Formula  Functional  Shortest distance across [Å]  Interface dipole [eV]
Ti3Al(20-21)/Si3Ge(110) [diamond structure (100)] stack  r²SCAN+rVV10  2.45  -0.20